Calculated properties

At the r2SCAN+SOC level, orthorhombic Zr$_{2}$Ru$_{3}$PdSi$_{3}$ (#38) shows an average DOS within approximately ±0.4 eV of the Fermi level of 0.548 states/eV per atom. According to HSE06+D3(BJ), a $\mathrm{Sb_{Se}}$ center (site 4 of 5) in trigonal HfPt$_{3}$Se$_{5}$Te$_{3}$ (#156) (1 out of 15) has an average DOS within approximately ±0.4 eV of the Fermi level of 0.199 states/eV per atom. At the r2SCAN+SOC level, tetragonal LaScTiIr$_{2}$ (#119) shows an average DOS within approximately ±0.4 eV of the Fermi level of 0.817 states/eV per atom. According to TM, orthorhombic Ni$_{6}$Sn$_{4}$InBi (#38) has an average DOS within approximately ±0.4 eV of the Fermi level of 0.519 states/eV per atom. At the DFT (PBEsol) level, a neutral niobium-site vacancy in NbWTi2C4 (#166) (supercell of 32 atoms) shows an average DOS within approximately ±0.4 eV of the Fermi level of 0.302 states/eV per atom. According to DFT (PBEsol), a $\mathrm{Pd_{Ag}}$ center in rhombohedral LaAu$_{4}$AgGa$_{2}$ (#166) (1 out of 4) has an average DOS within approximately ±0.4 eV of the Fermi level of 0.375 states/eV per atom. At the r2SCAN meta-GGA level, a neutral $\mathrm{V_{Sr}}$ center in rhombohedral Sr$_{3}$BiO$_{6}$ (#148) (40 atoms per supercell) shows an average DOS within approximately ±0.4 eV of the Fermi level of 1.044 states/eV per atom. At the HSE06 hybrid DFT level, orthorhombic Nb$_{4}$Co$_{2}$Ag (#65) shows an average DOS within approximately ±0.4 eV of the Fermi level of 0.620 states/eV per atom, a Hill-averaged shear modulus G$_{H}$ of 104.5 GPa, a Young's modulus E in the Hill approximation of 267.5 GPa, an ω$_{max}$(Γ) of the simulation cell of 346.1 cm-1, a mixing energy relative to Nb$_{4}$Co$_{3}$ and Nb$_{4}$Ag$_{3}$ in the P6/mmm structure of 73.90 meV/atom and a Hill-averaged Poisson ratio of 0.280. At the DFT-LDA level, rhombohedral V$_{2}$Co$_{3}$NiSi$_{6}$ (#160) shows an average DOS within approximately ±0.4 eV of the Fermi level of 0.439 states/eV per atom. According to r2SCAN meta-GGA, a neutral $\mathrm{Sb_{Ni}}$ center in tetragonal Sr$_{3}$Ni$_{4}$Sb$_{4}$ (#121) (33 atoms per supercell) has an average DOS within approximately ±0.4 eV of the Fermi level of 0.598 states/eV per atom. According to r2SCAN+D3(BJ)-ATM+SOC, a neutral $\mathrm{V_{Nb}}$ center (site 2 of 2) in rhombohedral ZrNb$_{5}$N$_{6}$ (#155) (48 atoms per supercell) has an average DOS within approximately ±0.4 eV of the Fermi level of 0.272 states/eV per atom. According to HSE06 hybrid DFT, Ag2AlTe3 (Cc) has an average DOS within approximately ±0.4 eV of the Fermi level of 0.426 states/eV per atom.